formula  symmetry  functional  result
tetragonal F5PdRb3  P4/mbm  r²SCAN  per-atom electron population of the occupied Rb(4p) states 6.0; rubidium 4p band centre (filled states only, valence band top at zero) -8.60 eV; per-atom electron population of the occupied Pd(4d) states 8.4; palladium 4d band centre (filled states only, valence band top at zero) -1.11 eV; per-atom electron population of the occupied F(2p) states 5.7; fluorine 2p band centre (filled states only, valence band top at zero) -2.77 eV
tetragonal AlInV4  P4/mmm  r²SCAN  per-atom electron population of the occupied Al(3p) states 2.5; band center ε_3p − EF of occupied Al states -2.72 eV
rhombohedral Br12La7Sb  R-3  r2SCAN+rVV10  per-atom electron population of the occupied La(5d) states 1.9; band center ε_5d − EF of occupied La states -3.29 eV; per-atom electron population of the occupied La(4f) states 0.2; band center ε_4f − EF of occupied La states -2.95 eV; per-atom electron population of the occupied Sb(5s) states 1.3; band center ε_5s − EF of occupied Sb states -9.49 eV
trigonal BrIrLa  P-3m1  r2SCAN+rVV10  per-atom electron population of the occupied Br(4p) states 5.3; band center ε_4p − EF of occupied Br states -4.26 eV
monoclinic AgCuSe  Cm  r²SCAN  per-atom electron population of the occupied Ag(4d) states 9.8; silver 4d band centre (filled states only, valence band top at zero) -4.34 eV; per-atom electron population of the occupied Cu(3d) states 9.8; copper 3d band centre (filled states only, valence band top at zero) -2.45 eV; per-atom electron population of the occupied Se(4p) states 4.8; selenium 4p band centre (filled states only, valence band top at zero) -3.72 eV
monoclinic AsRh2Sn  P21/c  r²SCAN  per-atom electron population of the occupied Rh(4d) states 8.3; band center ε_4d − EF of occupied Rh states -2.98 eV; per-atom electron population of the occupied Sn(5s) states 1.4; band center ε_5s − EF of occupied Sn states -8.00 eV; per-atom electron population of the occupied Sn(5p) states 2.5; band center ε_5p − EF of occupied Sn states -3.75 eV
rhombohedral Au4CaCuGa2  R-3m  r²SCAN  per-atom electron population of the occupied Cu(3d) states 9.8; band center ε_3d − EF of occupied Cu states -2.55 eV; per-atom electron population of the occupied Au(5d) states 9.7; band center ε_5d − EF of occupied Au states -4.93 eV; per-atom electron population of the occupied Ga(4s) states 1.5; band center ε_4s − EF of occupied Ga states -6.49 eV
cubic Fe2O7Y2  Fd-3m  r2SCAN+U  per-atom electron population of the occupied Y(4d) states 1.1; band center ε_4d − EF of occupied Y states -3.45 eV; per-atom electron population of the occupied Fe(3d) states 5.6; band center ε_3d − EF of occupied Fe states -6.17 eV; per-atom electron population of the occupied O(2p) states 5.0; band center ε_2p − EF of occupied O states -2.96 eV
pyrochlore Ca2Ir2O7  -  r²SCAN  per-atom electron population of the occupied Ir(5d) states 6.4; band center ε_5d − EF of occupied Ir states -4.21 eV; per-atom electron population of the occupied O(2p) states 5.0; band center ε_2p − EF of occupied O states -3.56 eV
tetragonal CaF8Na2Np  I-4m2  r2SCAN+U  per-atom electron population of the occupied Np(6d) states 1.1; neptunium 6d band centre (filled states only, valence band top at zero) -4.38 eV; per-atom electron population of the occupied Np(5f) states 3.6; neptunium 5f band centre (filled states only, valence band top at zero) -0.64 eV; per-atom electron population of the occupied F(2p) states 5.6; fluorine 2p band centre (filled states only, valence band top at zero) -3.29 eV
Pu2C3-type C3Gd2  -  r²SCAN  per-atom electron population of the occupied Gd(5d) states 2.0; band center ε_5d − EF of occupied Gd states -3.38 eV; per-atom electron population of the occupied Gd(4f) states 7.0; band center ε_4f − EF of occupied Gd states -5.11 eV; per-atom electron population of the occupied C(2p) states 3.1; band center ε_2p − EF of occupied C states -4.87 eV
orthorhombic CrO4Sc  C2221  r2SCAN+U  per-atom electron population of the occupied Sc(3d) states 1.1; scandium 3d band centre (filled states only, valence band top at zero) -4.70 eV; per-atom electron population of the occupied Cr(3d) states 3.9; chromium 3d band centre (filled states only, valence band top at zero) -5.03 eV; per-atom electron population of the occupied O(2p) states 4.8; oxygen 2p band centre (filled states only, valence band top at zero) -4.18 eV
BaLaPt4Ge4  Pm  r²SCAN  per-atom electron population of the occupied Ba(5p) states 6.0; band center ε_5p − EF of occupied Ba states -13.14 eV; per-atom electron population of the occupied La(5d) states 2.1; band center ε_5d − EF of occupied La states -2.94 eV; per-atom electron population of the occupied La(4f) states 0.2; band center ε_4f − EF of occupied La states -2.26 eV
orthorhombic CuHf2Ni2  Immm  r²SCAN  per-atom electron population of the occupied Hf(5d) states 3.2; band center ε_5d − EF of occupied Hf states -2.51 eV; per-atom electron population of the occupied Ni(3d) states 8.8; band center ε_3d − EF of occupied Ni states -2.51 eV; per-atom electron population of the occupied Cu(3d) states 9.7; band center ε_3d − EF of occupied Cu states -3.38 eV
tetragonal IrRh4Sb3Sr2  P-4m2  r²SCAN  per-atom electron population of the occupied Rh(4d) states 8.5; band center ε_4d − EF of occupied Rh states -2.81 eV; per-atom electron population of the occupied Ir(5d) states 8.1; band center ε_5d − EF of occupied Ir states -2.75 eV; per-atom electron population of the occupied Sb(5s) states 1.6; band center ε_5s − EF of occupied Sb states -10.30 eV
Mg3Pd5Ag  P63/mcm  r²SCAN  per-atom electron population of the occupied Pd(4d) states 9.6; band center ε_4d − EF of occupied Pd states -2.75 eV; per-atom electron population of the occupied Ag(4d) states 9.9; band center ε_4d − EF of occupied Ag states -4.96 eV
hexagonal Ga2La6Pd  P-62m  r²SCAN  per-atom electron population of the occupied La(5d) states 2.2; band center ε_5d − EF of occupied La states -1.32 eV; per-atom electron population of the occupied La(4f) states 0.1; band center ε_4f − EF of occupied La states -1.03 eV; per-atom electron population of the occupied Pd(4d) states 9.2; band center ε_4d − EF of occupied Pd states -3.39 eV
monoclinic AgSiSr2  P21/m  r²SCAN  per-atom electron population of the occupied Ag(4d) states 9.9; band center ε_4d − EF of occupied Ag states -5.09 eV; per-atom electron population of the occupied Si(3p) states 4.1; band center ε_3p − EF of occupied Si states -1.54 eV
trigonal La2O6Te  P321  r²SCAN  per-atom electron population of the occupied La(5d) states 1.1; lanthanum 5d band centre (filled states only, valence band top at zero) -2.32 eV; per-atom electron population of the occupied La(4f) states 0.2; lanthanum 4f band centre (filled states only, valence band top at zero) -1.37 eV; per-atom electron population of the occupied Te(5s) states 0.7; tellurium 5s band centre (filled states only, valence band top at zero) -8.64 eV
6H-CSi  P63mc  r²SCAN  per-atom electron population of the occupied Si(3p) states 2.0; per-atom electron population of the occupied C(2p) states 3.8; carbon 2p band centre (filled states only, valence band top at zero) -3.66 eV
Zr3As  P42/n  r²SCAN  per-atom electron population of the occupied Zr(4d) states 3.1; band center ε_4d − EF of occupied Zr states -1.58 eV; per-atom electron population of the occupied As(4s) states 1.5; band center ε_4s − EF of occupied As states -11.85 eV; per-atom electron population of the occupied As(4p) states 3.7; band center ε_4p − EF of occupied As states -4.08 eV
tetragonal Ge2IrPdSr  I-4m2  r²SCAN  per-atom electron population of the occupied Ge(4p) states 3.0; band center ε_4p − EF of occupied Ge states -3.69 eV
monoclinic Ag2HfS3  C2/m  r²SCAN  per-atom electron population of the occupied Ag(4d) states 9.9; silver 4d band centre (filled states only, valence band top at zero) -3.20 eV; per-atom electron population of the occupied Hf(5d) states 2.5; per-atom electron population of the occupied S(3p) states 4.8; sulfur 3p band centre (filled states only, valence band top at zero) -3.25 eV
Y3Pt4Ge13  Cc  r²SCAN  per-atom electron population of the occupied Ge(4p) states 2.7; band center ε_4p − EF of occupied Ge states -4.06 eV